DFT results

formula & symmetry & functional & absorption of a small sphere in water (400 to 700 nm) [μm²/μm³] & absorption of a small sphere in water (700 to 1350 nm) [μm²/μm³] \\
\hline
Cs$_{2}$InSbI$_{6}$ & R-3 & r2SCAN+rVV10 & 24 & 6.4 \\